Computed values

formula & case & method & remark & result \\
\hline
porous organosilicate glass (SiCOH) with two methyl groups to three Si (modelled as Si27C18O45H54) & reaction Si-O + NH3 → Si-NH2 + H-O of one molecule with one Si-O bond, at one 1.63 Å bond picked for a low product, with the attacked Si bonded to 3 O and 1 C, and the leaving O to 2 Si at an angle of 138° to the bond, before the molecule comes & r²SCAN+rVV10 & the glass is a bond-switching model & Bader charge of the attacked Si 3.16 e; Bader charge of the leaving O -1.64 e \\
hydrogenated amorphous silicon carbonitride (SiCN:H) with 39% H (modelled as Si36N22C28H54) & reaction Si-CH3 + CH3OH → Si-OCH3 + CH4 of one molecule with one Si-CH3 bond, at one 1.87 Å bond picked as typical, with the attacked Si bonded to 1 H and 3 C, and the leaving C to 3 H and 1 Si at angles of 105°, 113° and 114° to the bond, before the molecule comes & r²SCAN+rVV10 & the glass is a bond-switching model & Bader charge of the attacked Si 2.74 e; Bader charge of the leaving C -0.72 e \\